Calculated properties

Q: What does r2SCAN+rVV10 give for monoclinic In<sub>3</sub>Bi<sub>2</sub>SbS<sub>6</sub> (Cm, monoclinic)?
A: The G<sub>H</sub> is 8.58 GPa, the Hill Young's modulus E<sub>H</sub> is 23.54 GPa and the isotropic Poisson ratio (VRH) is 0.372.

Task: estimate the EAM (force field) result for orthorhombic Ni<sub>2</sub>Pt<sub>2</sub>Ag<sub>5</sub> (Immm, orthorhombic).
Answer: G<sub>H</sub> 46.22 GPa, Hill Young's modulus E<sub>H</sub> 124.7 GPa, highest Γ-point phonon frequency of the simulation cell 196.2 cm-1, enthalpy of mixing ΔH<sub>mix</sub> from the I4/mmm end members Ni<sub>4</sub>Ag<sub>5</sub> and Pt<sub>4</sub>Ag<sub>5</sub> -1.181 meV/atom, isotropic Poisson ratio (VRH) 0.349 and longitudinal wave speed c<sub>L</sub> in a polycrystal 3.938 km/s

Task: estimate the MACE-MPA-0 (machine-learned potential) result for monoclinic Mg<sub>2</sub>Hg<sub>4</sub>S<sub>2</sub>Te<sub>3</sub>Se (Cm, monoclinic).
Answer: G<sub>H</sub> 13.44 GPa, Hill Young's modulus E<sub>H</sub> 36.00 GPa, highest Γ-point phonon frequency of the simulation cell 249.6 cm-1, enthalpy of mixing ΔH<sub>mix</sub> from the P3m1 end members MgHg<sub>2</sub>STe<sub>2</sub> and MgHg<sub>2</sub>SSe<sub>2</sub> -2.854 meV/atom, isotropic Poisson ratio (VRH) 0.340 and longitudinal wave speed c<sub>L</sub> in a polycrystal 3.018 km/s

Q: What does MACE-MPA-0 (machine-learned potential) give for monoclinic Mg<sub>2</sub>OsRuO<sub>8</sub> (P2, monoclinic)?
A: The G<sub>H</sub> is 51.80 GPa, the Hill Young's modulus E<sub>H</sub> is 134.8 GPa, the highest Γ-point phonon frequency of the simulation cell is 747.7 cm-1, the enthalpy of mixing ΔH<sub>mix</sub> from the P2/c end members MgRuO<sub>4</sub> and MgOsO<sub>4</sub> is -13.85 meV/atom, the isotropic Poisson ratio (VRH) is 0.301 and the longitudinal wave speed c<sub>L</sub> in a polycrystal is 5.609 km/s.

Task: estimate the SevenNet-l3i5+D3(BJ) (machine-learned potential) result for BaSe2O5 (C2/c).
Answer: G<sub>H</sub> 14.65 GPa, Hill Young's modulus E<sub>H</sub> 36.69 GPa and isotropic Poisson ratio (VRH) 0.252

Task: estimate the MACE-MPA-0 (machine-learned potential) result for Y7Ir2Te2 (Imm2).
Answer: G<sub>H</sub> 31.44 GPa, Hill Young's modulus E<sub>H</sub> 81.74 GPa, highest Γ-point phonon frequency of the simulation cell 175.0 cm-1, isotropic Poisson ratio (VRH) 0.300, longitudinal wave speed c<sub>L</sub> in a polycrystal 3.950 km/s and v<sub>t</sub> (polycrystal) 2.111 km/s

Task: estimate the PET-MAD-S 1.6 (machine-learned potential) result for BaZn2Al5 (Immm).
Answer: G<sub>H</sub> 40.20 GPa, Hill Young's modulus E<sub>H</sub> 99.49 GPa, isotropic Poisson ratio (VRH) 0.237, longitudinal wave speed c<sub>L</sub> in a polycrystal 5.264 km/s, v<sub>t</sub> (polycrystal) 3.089 km/s and elastic-constant Debye temperature T<sub>D</sub> 376.5 K

Task: estimate the PET-MAD-S 1.6 (machine-learned potential) result for monoclinic RuPd<sub>3</sub>SiGe<sub>3</sub> (Pm, monoclinic).
Answer: G<sub>H</sub> 42.85 GPa, Hill Young's modulus E<sub>H</sub> 115.4 GPa, highest Γ-point phonon frequency of the simulation cell 357.6 cm-1, enthalpy of mixing ΔH<sub>mix</sub> from the Pm end members RuPd<sub>3</sub>Ge<sub>4</sub> and RuPd<sub>3</sub>Si<sub>4</sub> 14.96 meV/atom, isotropic Poisson ratio (VRH) 0.346 and longitudinal wave speed c<sub>L</sub> in a polycrystal 4.508 km/s